Calculated properties

compound & symmetry & case & method & remark & result \\
\hline
ZrMo3N2 & Amm2 & - & GGA-PBEsol & - & DOS within ~0.2 eV of E$_F$ 0.657 states/eV per atom \\
SnHgSr & P6$_3$mc & under uniaxial strain of +2% in the [0001] direction & r2SCAN+SOC & - & DOS within ~0.2 eV of E$_F$ 0.121 states/eV per atom; strain energy per atom 0.290 meV atom⁻¹; uniaxial stress (+ tensile, − compressive) 0.136 GPa \\
B11 CuTi & - & biaxial ε$_∥$ = +3%, (110) plane & DFT-LDA & - & DOS within ~0.2 eV of E$_F$ 0.632 states/eV per atom; average v$_F$ 3.808 10⁵ m/s; strain energy per atom 20.55 meV atom⁻¹; mean in-plane stress σ$_∥$ (positive = tensile) 7.889 GPa \\
NiTi$_2$ & I4/mcm & - & GGA-PBEsol & - & DOS within ~0.2 eV of E$_F$ 1.509 states/eV per atom \\
AgLaMg$_2$ & F$\bar{4}$3m & - & HSEsol & - & DOS within ~0.2 eV of E$_F$ 0.382 states/eV per atom; average v$_F$ 4.186 10⁵ m/s \\
C54 TiGe$_2$ & - & under uniaxial strain of -1.5% in the [001] direction, other dimensions fixed & r²SCAN & - & DOS within ~0.2 eV of E$_F$ 0.318 states/eV per atom; strain energy per atom 3.753 meV atom⁻¹; uniaxial stress (+ tensile, − compressive) -5.397 GPa \\
Mg4CuGa & I422 & +1.5% biaxial strain in the (100) plane & r2SCAN+SOC & - & DOS within ~0.2 eV of E$_F$ 0.333 states/eV per atom; mean in-plane stress σ$_∥$ (positive = tensile) 0.788 GPa \\
Zn$_3$V & P6$_3$/mmc & - & SCAN+rVV10 & - & DOS within ~0.2 eV of E$_F$ 0.342 states/eV per atom; largest local magnetic moment (spin contribution) 1.263 μB \\
Ni$_7$Ge & Fm$\bar{3}$m & - & MS-B86bl & - & DOS within ~0.2 eV of E$_F$ 0.760 states/eV per atom; DOS spin polarization near E$_F$ -49.40 %; largest local magnetic moment (spin contribution) 0.770 μB \\
AuRuZrMg & P4mm & - & r²SCAN & - & DOS within ~0.2 eV of E$_F$ 0.480 states/eV per atom; average v$_F$ 4.895 10⁵ m/s; isotropically averaged Drude plasma energy 4.838 eV; ab-plane unscreened plasma frequency 4.349 eV; bare c-axis plasma frequency ω$_p$,c 5.691 eV; mean ρ$_0$ × λ over crystal directions 13.23 10⁻¹⁶ Ω m² \\
ZnAsTe & Pmn21 & on the lattice of CoAsTe & HISS & - & DOS within ~0.2 eV of E$_F$ 0.338 states/eV per atom \\
InZnPtBa & R3m & under uniaxial strain of +1.5% in the [0001] direction, other dimensions fixed & GGA-PBEsol & - & DOS within ~0.2 eV of E$_F$ 0.494 states/eV per atom; average v$_F$ 4.797 10⁵ m/s; strain energy per atom 1.062 meV atom⁻¹; uniaxial stress (+ tensile, − compressive) 0.968 GPa \\
ordered Ta$_{2.5}$Nb$_{0.5}$Rh & P$\bar{4}$m2 & - & r2SCAN+SOC & - & DOS within ~0.2 eV of E$_F$ 0.479 states/eV per atom \\
MoNb$_4$ & I4/m & - & GGA-PBEsol & - & DOS within ~0.2 eV of E$_F$ 1.118 states/eV per atom; VRH shear modulus G 40.51 GPa; Hill-averaged Young's modulus 113.8 GPa; elastic stiffness coefficient c$_{11}$ 263.1 GPa; elastic stiffness coefficient c$_{12}$ 171.2 GPa; elastic stiffness coefficient c$_{13}$ 154.0 GPa \\
ZnPt2In & Pmm2 & +0.5% biaxial strain in the (010) plane & LDA (VWN) & - & DOS within ~0.2 eV of E$_F$ 0.276 states/eV per atom; average v$_F$ 10.31 10⁵ m/s \\
ZrAgGa5 & P4/mmm & - & HSE03 & - & DOS within ~0.2 eV of E$_F$ 0.285 states/eV per atom \\
VTa$_5$ & Cmmm & biaxial ε$_∥$ = +2.25%, (010) plane & MS-PBEl & - & DOS within ~0.2 eV of E$_F$ 1.494 states/eV per atom \\
Sc5Co4Ni & P4/mmm & +1.6% uniaxial strain along [100] & HISS & - & DOS within ~0.2 eV of E$_F$ 0.315 states/eV per atom; DOS spin polarization near E$_F$ 18.42 %; largest local magnetic moment (spin contribution) 1.581 μB; strain energy per atom 2.109 meV atom⁻¹; uniaxial stress (+ tensile, − compressive) 2.419 GPa \\
PtNb & Pmma & under uniaxial strain of +1.6% in the [001] direction, other dimensions fixed & r2SCAN+D3(BJ) & - & DOS within ~0.2 eV of E$_F$ 0.830 states/eV per atom; average v$_F$ 4.188 10⁵ m/s; strain energy per atom 5.261 meV atom⁻¹; uniaxial stress (+ tensile, − compressive) 6.415 GPa \\
PbNb2GaSb2 & P-4m2 & on the lattice of GeNb2GaSb2 & DFT-LDA & - & DOS within ~0.2 eV of E$_F$ 0.352 states/eV per atom \\
ordered W$_{0.375}$Mo$_{0.625}$ & P4mm & - & GGA-PBEsol & doubtful & DOS within ~0.2 eV of E$_F$ 0.511 states/eV per atom \\
VSiC$_2$ & R3m & with the lattice vectors of MoSiC$_2$ & HSE & - & DOS within ~0.2 eV of E$_F$ 0.344 states/eV per atom; average v$_F$ 3.358 10⁵ m/s \\
InPd$_2$Zr & Fm$\bar{3}$m & - & revTPSS & - & DOS within ~0.2 eV of E$_F$ 0.672 states/eV per atom; average v$_F$ 3.895 10⁵ m/s \\
NiRuMo$_2$ & P4/mmm & - & DFT-LDA & - & DOS within ~0.2 eV of E$_F$ 0.612 states/eV per atom; average v$_F$ 5.081 10⁵ m/s \\
ordered Sr$_{0.5}$Ca$_{0.5}$Br & R$\bar{3}$m & under uniaxial strain of +3% in the [1$\bar{1}$00] direction & optB86b-vdW & - & DOS within ~0.2 eV of E$_F$ 0.616 states/eV per atom; average v$_F$ 3.270 10⁵ m/s \\
Hf2ZrVN2 & Pm & on the lattice of Hf2TiVN2 & HSE & - & DOS within ~0.2 eV of E$_F$ 0.289 states/eV per atom \\
Si7C & Amm2 & +2.25% shear strain between [100] and [001] & r²SCAN & - & DOS within ~0.2 eV of E$_F$ 0.063 states/eV per atom; strain energy per atom 2.369 meV atom⁻¹; shearing stress 1.916 GPa \\
TiNbWAl & P4mm & at 2.5 GPa & DFT-LDA & - & DOS within ~0.2 eV of E$_F$ 0.530 states/eV per atom; average v$_F$ 2.941 10⁵ m/s \\
Rh2ZnIn & P4/mmm & on the lattice of Rh2ZnAl & DFT-LDA & - & DOS within ~0.2 eV of E$_F$ 0.271 states/eV per atom; average v$_F$ 6.915 10⁵ m/s \\
ordered Cd$_{0.5}$Zn$_{0.5}$GeBi$_2$ & I$\bar{4}$ & biaxial ε$_∥$ = -4.5%, (001) plane & GGA-PBEsol & - & DOS within ~0.2 eV of E$_F$ 0.145 states/eV per atom; strain energy per atom 20.34 meV atom⁻¹; mean in-plane stress σ$_∥$ (positive = tensile) -2.302 GPa \\
WNbC & P-3m1 & - & optB86b-vdW & - & DOS within ~0.2 eV of E$_F$ 0.395 states/eV per atom \\
Zr$_2$CSn & R$\bar{3}$m & - & HSE & - & DOS within ~0.2 eV of E$_F$ 0.406 states/eV per atom; average v$_F$ 5.857 10⁵ m/s \\